Computed values

* a free-standing (100) film of 6 cation layers cut from polar orthorhombic (Pca21) Hf0.5Zr0.5O2, polar axis c, Hf and Zr in alternate planes, 1×2 cell, bare, doped with 1 N for O and 1 F for O per 51 Å² cell, dopants in the outermost cation layer at the face with the lower vacuum level before doping: PBEsol on r2SCAN+rVV10 geometries (remark: the same calculation in r2SCAN+rVV10 missed its lab check; the doped film is only metastable; the doped film is only metastable with the dopants in the middle) E_seg relative to the film center (negative favors segregation) -0.831 eV per N
* MoSi2 (I4/mmm), free-standing 1.13 nm thick (110) film, 5 atomic layers, with 5.6 Cl atoms/nm² adsorbed in an ordered layer on the top face, 300 K, current along [1-10]: PBEsol on rescaled r2SCAN geometries (remark: not checked against measurements) ballistic conductance per width G/W at -0.2 eV relative to the Fermi level 5.03 G₀/nm, ballistic conductance per width G/W at -0.1 eV relative to the Fermi level 4.93 G₀/nm, ballistic conductance per width G/W at +0.1 eV relative to the Fermi level 5.79 G₀/nm, ballistic conductance per width G/W at +0.2 eV relative to the Fermi level 5.99 G₀/nm
* pristine GaAs (110) facet, surface As atom (bonded to 3 Ga, and to Ga of the adsorbate; 0.2 Å below the adsorbate-free surface's top heavy atom; one of 2 alike) beside reacted GaEt3 (split into C4H10Ga (on As) and C2H5 (on Ga)), coverage 0.74 per nm²: r2SCAN ΔSCF on r2SCAN+rVV10 geometries (remark: its lab check passed, but had no case like this; other products may be lower) ΔEB(As 3d5/2) relative to the substrate line -0.03 eV, initial-state component of the As 3d5/2 binding energy shift with respect to the substrate line -0.17 eV, final-state component of the As 3d5/2 CLS (referenced to the substrate line) 0.14 eV
* SiO2 on the polar faces of Al0.25Ga0.75N, Al atom (bonded to 4 N at 1.80 to 1.91 Å; 1.8 Å from the defect's centre; 1.4 Å into the Al0.25Ga0.75N from the interface at the N face (000-1) of Al0.25Ga0.75N) at an N dangling bond (backed by two Al and one Ga) (charge -1; 1.1 Å into the Al0.25Ga0.75N from the interface at the N face (000-1) of Al0.25Ga0.75N) in a stack: PBEsol ΔSCF on HSE06 geometries (remark: atoms' shifts narrowly missed their lab check; one small model of the interface; the frozen core made Al's shifts 12% off in test molecules) Al 2p binding energy shift with respect to the same atom without the defect -1.00 eV, Al 2p binding-energy shift excluding final-state screening, vs. the same atom with no defect -0.98 eV, contribution of final-state screening to the aluminum 2p XPS shift compared with the same atom without the defect -0.02 eV
* bare Co(0001) surface, recoil ejection of Co from the surface, kick 50° from the outward normal at a random open azimuth to the Co atom, which has 9 Co-Co bonds to the surface and is outermost, 0.63 nm² cell at 0 K, one trajectory after a recoil of 8.514 eV: r2SCAN molecular dynamics potential energy change ΔV at 117.78 fs along the trajectory 5.60 eV, potential energy change ΔV at 148.63 fs along the trajectory 6.01 eV, potential energy change ΔV at 194.07 fs along the trajectory 6.34 eV
* amorphous In-Ga-Zn oxide (In:Ga:Zn = 5:1:6), In atom (bonded to 6 O; 3.65 Å from the defect) at an O vacancy (charge 0; the missing O was bonded to 1 In and 2 Zn; nearest metals In at 1.3 Å, Zn at 1.7 Å, Zn at 2.7 Å, Zn at 2.8 Å and Zn at 3.2 Å): r2SCAN meta-GGA (remark: such values missed their lab check, which had only other elements; a learned potential made the glass; includes a lasting rearrangement of the glass) nuclear quadrupole interaction constant C_Q(¹¹⁵In) -137 MHz, EFG tensor asymmetry 0.59
* pristine Ta(110), ordered monolayer of the carboxylic acid C12H24O2 (R-COOH → RCOO* + ½ H2, R = undecyl), 3.72 molecules per nm², 2 per cell: BEEF-vdW on rev-vdW-DF2 geometries (remark: this kind of calculation missed its lab check; such changes were mostly too negative; a carboxylate has bent over, and binds through its carbon too) work function change upon coating -1.18 eV
* heavily doped GaSb (F-43m) with 1.56% substitution of Ga by Cd ([Cd] = 2.7×10²⁰ cm⁻³), periodic array of neutral dopants, at the undoped r2SCAN+rVV10 lattice, no spin-orbit coupling: TASK on r2SCAN geometries (remark: the same calculation in HSE06 missed its lab check) blue shift of the absorption edge 0.278 eV, hole effective mass from the plasma frequency 0.302 m_0, unscreened free-carrier plasma energy 1.12 eV
* subsurface interstitial F under the Si/Ti-terminated TiSi(210) surface, axes b < c < a, the most weakly bound atom of an adsorbed layer of 5.1 F atoms/nm² (5 per cell), with the others left on the surface, most stable site up to 2.15 Å deep: rev-vdW-DF2 h_F above the clean-surface top atomic plane -1.59 Å, nearest-neighbor F–Ti distance 2.11 Å, nearest-neighbor F–Si distance 2.38 Å, distance from F to its nearest F neighbor in the adlayer 3.82 Å, Bader net atomic charge Q(F) -0.87 e
* gaseous Cu(hfac)2, name: bis(hexafluoroacetylacetonato)copper: PBE0-D3(BJ)//ωB97X-D3(BJ) (remark: not checked against measurements) ionisation energy (vertical) 9.58 eV, EA (adiabatic) 2.80 eV, vertical photodetachment energy of the anion 3.91 eV
* hydroxylated anatase TiO2(001) slab with 4.7 terminally bound OH per nm² of surface, adsorbed product of the step OH* + H2S → SH* + H2O, coverage 0.78 per nm²: r2SCAN on r2SCAN+rVV10 geometries (remark: the real surface's full reconstruction is left out; the product may have lower forms) change in vacuum level on adsorption (after minus before) 0.24 eV
* monoclinic Ga2O3, C atom occupying an O lattice site (C_O), threefold (two tetrahedral Ga neighbors) O site, charge -1, 1 unpaired electron, no free-carrier scattering, averaged over directions: r2SCAN + T-matrix and Boltzmann transport (remark: this method missed its lab check on dopants that give free carriers; the defect's scattering is probably a little low; leaves out scattering by the defect's spin or reorientation) number density of defects degrading the 300 K lattice thermal conductivity by 10% 2e+20 cm⁻³
* monoclinic O2Zr, Cl atom occupying an O lattice site next to a native O interstitial (Cl_O–O_i), charge +1, at a 3-fold site of O, C1 symmetry, local vibrational mode: the only one, mainly a stretch of O-O: r2SCAN meta-GGA (remark: its lab check passed, but had no case like this) harmonic frequency ω 894 1/cm, ω_harm (¹⁶O→¹⁸O at defect O) 869 1/cm, harmonic wavenumber ν̃ with oxygen-18 substituted for one oxygen-16 atom at a distance of 1.48 Å from the defect's oxygen 869 1/cm
* one Si atom on free-standing monolayer h-BN with a 21.8° tilt boundary of pentagons and heptagons, with B-B bonds, the relaxed defect's two sides differ, and one is called the upper: r2SCAN+rVV10 (remark: r2SCAN+rVV10 missed the one such barrier measured; bonds of the sheet break open) transition-state energy ETS for penetration (isolated-atom reference) 0.70 eV, transition-state energy for passing through, relative to an adatom on the pristine sheet 1.45 eV
* Cu diffusion along the Σ9 (221)[1-10] symmetric tilt grain boundary in fcc Ir: r2SCAN meta-GGA (remark: this method missed its lab check) substitutional copper energy relative to the most stable copper state there 0.00 eV, ΔE(Cu_Ir–V_Ir) vs. the lowest-energy Cu configuration there 1.30 eV, Cu interstitial(cy) energy relative to the Cu ground-state configuration there 1.21 eV
* breaking of the Sc-O bond by aqueous F⁻ in scandium silicate modeled as the cluster Sc(OH)2(H2O)-OSi(OH)3, 3 further explicit waters, etchant at 1 mol/L, an alternative to the lowest path found, a path on which the metal first binds the new group: ωB97M-V/C-PCM//B3LYP-D4 (remark: this method missed its lab check; the metal has fewer neighbors than in many solids, so may react far more easily than its film; the metal may hold too few waters; ωB97M-V's barriers on metals are below measured ones; forms with a further bridge, which can be much lower, were left out) largest free energy barrier at 25 °C measured from the reactants or any preceding minimum 56.9 kJ mol⁻¹
* α-cristobalite SiO2(101) with a single-silanol density of 4.9 nm⁻², band of the rock of CH3 bonded to N (mixed with the antisymmetric deformation of CH3 bonded to N; the highest in wavenumber of 3 such; one mode per cell) at the reacting site before the step O-Hf(C5H5)(NMe2)(OH)* + H2O → O-Hf(C5H5)(OH)2* + HNMe2 (earlier: HfCp(NMe2)3 binds at O-H and loses NMe2 as HNMe2, then H2O replaces the grafted group's NMe2 with OH, releasing HNMe2), 1.6 nm² cell: DFT (PBEsol) (remark: not checked against measurements) infrared intensity I⊥ (per cell, field perpendicular to the surface plane) 7.4 km/mol
* amorphous InGaO_x (In/Ga = 1/2), O atom (of a hydroxyl; neighbours Ga at 1.87 Å (which has 4 O), Ga at 2.20 Å (5 O), Ga at 2.31 Å (5 O); H at 1.008 Å; 1.01 Å from the defect) at interstitial H (charge +1; as a hydroxyl; nearest metals Ga at 2.2 Å, Ga at 2.4 Å, Ga at 2.7 Å, Ga at 2.7 Å and Ga at 2.8 Å): HSE06 on r2SCAN geometries (remark: such values missed their lab check; a learned potential made the glass; includes a lasting rearrangement of the glass; the sign means little, as η is near 1) ¹⁷O C_Q 4.54 MHz, EFG tensor asymmetry 0.78
* interstitial N atom beneath the ZrSi2(021) surface with Si termination, axes c < a < b, the most weakly bound atom of an adsorbed layer of 4.9 N atoms/nm² (3 per cell), with the others left on the surface, most stable site 2.58 to 5.16 Å deep: RPBE on rescaled rev-vdW-DF2 geometries (remark: the same calculation in rev-vdW-DF2 missed its lab check on pure metals) energy relative to the N adatom 2.00 eV
* NH2/NH-terminated β-Si3N4(0001) (6.0 NH2/nm², 6.0 NH/nm²), etch step (*N)2(*NH)Si(CH3) + HF(g) + H2O(g) → (*N)2(*NH)SiF + CH4(g) + H2O(g) (HF replacing CH3, with H2O as the proton's relay), 1.50 nm² cell: transition-state theory on HSE06-D3(BJ)//r2SCAN+rVV10 (remark: r2SCAN+rVV10 missed its lab check on barriers; a proton is already shared or passed in the adsorbed state) log10(k/s⁻¹) for barrier crossing from the adsorbed state at 25 °C -21.7, log10(k/s⁻¹) for barrier crossing from the adsorbed state at 250 °C -7.1, log10(k/s⁻¹) for barrier crossing from the adsorbed state at 600 °C 0.7
* dissociation of adsorbed SiH4 into SiH3* and H* on the Ru/Si-terminated (110) surface of CsCl-type RuSi at an O precoverage of 13.4 nm⁻², 0.97 nm² cell: RPBE//rev-vdW-DF2 (remark: the surface itself rearranges; the layer rearranges into a lower form than its reference; it may split as it lands; the layer has a lower arrangement that the search missed; counts from the reactant's rearranged layer; the top may be too high, as its layer is in a higher form than the reactant's; may include a further rebuilding of the surface; DFT didn't follow the whole path; an earlier saddle may be higher; the reactant is unbound in this method, so this means little) activation barrier relative to the adsorbed reactant 0.97 eV
* amorphous In-Ga oxide (In:Ga = 1:5), random atom, defect-free: LAK ΔSCF on r2SCAN geometries (remark: not checked against measurements; a learned potential made the glass) O 1s BE shift vs. the defect-free film's O mean (average of 64 sites) -0.02 eV, lowest of 64 site-resolved oxygen 1s binding-energy shifts, with the oxygen mean in the defect-free film taken as zero -0.87 eV, O 1s BE shift vs. the defect-free film's O mean (highest of 64 sites) 0.97 eV, O 1s ΔBE spread (1σ over 64 sites) 0.38 eV, average O 1s binding energy shift of the 37 O atoms coordinated by 3 Ga, with respect to the O average in the defect-free film 0.07 eV, O 1s XPS binding energy shift from the oxygen average of the defect-free film, mean of the 21 sites coordinated to 1 In and 2 Ga -0.13 eV
* out-diffusion of nitrogen at the (100) face of copper, the most weakly bound atom of an adsorbed layer of 5.1 N atoms/nm² (3 per cell), with the others left on the surface, from its most stable site up to 2.15 Å deep to that on the surface: rev-vdW-DF2 (remark: not checked against measurements) ZPE-uncorrected overall barrier 0.49 eV, ΔE_ZPE (transition state minus initial state) -0.02 eV, ν0(300 °C) 7.2e+12 s⁻¹
* amorphous InGaZnO_x (In/Ga/Zn molar ratio 4/1/1), H atom (neighbours Zn at 1.73 Å (which has 3 O), In at 1.92 Å (5 O); nearest O at 2.58 and 2.60 Å) at interstitial H (charge -1; as H on metal; nearest metals Zn at 1.7 Å, In at 1.9 Å, In at 3.1 Å, Zn at 3.2 Å and In at 3.2 Å): LAK on r2SCAN geometries (remark: such values missed their lab check, which had only other elements; a learned potential made the glass; usually not the lowest form at this charge) ²H quadrupole coupling constant C_Q 0.052 MHz, EFG tensor asymmetry 0.34